DFT results

Task: estimate the PBEsol result for a (10-10)-oriented surface of MgScGa [P63/mmc, #194] (12.3 Å thick film).
Answer: WF 3.86 eV

Task: estimate the WC result for a (110)-oriented film of MgYPdAu (approximately 12 Å thick, with Cu on the outermost Au sites).
Answer: WF 2.90 eV